At the r2SCAN+SOC level, NbAuZn2 (Cmmm) shows an electronic density of states near the Fermi level (within about 0.4 eV) of 0.384 states/eV per atom.
At the r²SCAN level, Cu3Au-type PtCu3 shows an electronic density of states near the Fermi level (within about 0.4 eV) of 0.436 states/eV per atom.
At the WC level, Mg3Hf2TiZr3Pd3 (Cmm2) shows an electronic density of states near the Fermi level (within about 0.4 eV) of 0.643 states/eV per atom.
According to WC, Ta2Nb3W (Cm) has an electronic density of states near the Fermi level (within about 0.4 eV) of 1.188 states/eV per atom.